First-principles data

Na₂LaBiTeS₃ (space group Pm, #6) (+1% strain along the [001] axis, no transverse cell relaxation) was studied in GW (G0W0 from r2SCAN), where its calculated direct gap Eg,dir equals 2.958 eV.